Q: What does r2SCAN on HSE06 geometries give for a defect pair of a Ge dopant on a Si site and a N dopant on an O site in α-quartz SiO2 [P3221, trigonal] (charge +1, spin 1, about C1 symmetry, nucleus: O with 2 Si at 1.58 to 1.64 Å, 2.67 Å from the atom with the most spin) (remark: in a test radical the isotropic part was over 25% off the all-electron value)?
A: The isotropic ¹⁷O hyperfine coupling a is -1.10 MHz and the axial ¹⁷O hyperfine coupling b (A∥ = a + 2b) is -3.16 MHz.

Q: What does PBEsol on HSE06 geometries give for a defect pair of a C dopant on an O site and an O vacancy defect in monoclinic HfO2 (charge +1, spin 1/2, on the O site with 4 Hf at a mean 2.20 Å and the O site with 3 Hf at a mean 2.08 Å, about C1 symmetry, nucleus: O with 3 Hf at 2.05 to 2.12 Å, 4.4 Å from the atom with the most spin) (remark: this charge is never the stable one)?
A: The isotropic ¹⁷O hyperfine coupling a is -9.63 MHz, the axial ¹⁷O hyperfine coupling b (A∥ = a + 2b) is -3.33 MHz, the quadrupole coupling eQVzz/h of ¹⁷O is -0.96 MHz and the net spin on the atom (in its Voronoi cell) is 0.021 electrons.